DFT results

crystal  case  functional  remark  result
V_O near the a-HfO2/a-SiO2 interface, model 2  5.3 Å into the amorphous SiO2 from interface 1, total charge 0, reaction: Si-Si + H2O → Si-OH + H-Si  RPBE  one path at one site in one model; not checked against measurements  EIS − E(site⁰) − E(H2O, gas) 0.34 eV; apparent activation energy relative to the separated neutral site and gas-phase H2O 1.26 eV; FS energy referenced to the separated reactants, neutral site and gas-phase H2O -1.09 eV
regular Si-Ge bond near the interface of SiO2 on Ge(001)  0.2 Å into the amorphous SiO2 from interface 2, total charge 0, reaction: Si-Ge + H2O → Si-OH + H-Ge  RPBE  one path at one site in one model; not checked against measurements  EIS − E(site⁰) − E(H2O, gas) 0.49 eV; apparent activation energy relative to the separated neutral site and gas-phase H2O 1.39 eV; FS energy referenced to the separated reactants, neutral site and gas-phase H2O 0.59 eV
ordinary Si–O bond near the interface between the SiO2 film and Si0.5Ge0.5(001) strained to match Si  0.8 Å into the amorphous SiO2 from interface 1, total charge 0, reaction: among the atoms of Si-O + H2O, a step that breaks O-H and forms Si-O, Si-O and O-H  RPBE  one path at one site in one model; not checked against measurements  EIS − E(site⁰) − E(H2O, gas) 0.36 eV; FS energy referenced to the separated reactants, neutral site and gas-phase H2O 1.71 eV